According to r²SCAN+D3(BJ), the point defect Sb_S in Ga4TeSe2S (space group P3m1) (substituted fraction x = 1/4) has a length of lattice vector a of 3.846 Å, a lattice parameter c of 15.92 Å, an average distance from the dopant site to its 3 nearest neighbors of 2.583 Å and a per-atom volume change ΔV/V0 of 1.596 %.
According to r²SCAN, Mg3Cd3Se4Te2 (space group P3m1) has a length of lattice vector a of 4.382 Å and a lattice parameter c of 21.47 Å.
According to HISS, Rb2AgCl7 (space group C2/m) has a calculated bandgap energy of 2.33 eV.
According to r²SCAN+D3(BJ)-ATM, the RbSr2TaO5(0 1 0) surface (space group Immm) (6.2-Å-thick slab) has an ionization potential (IP) of 4.90 eV.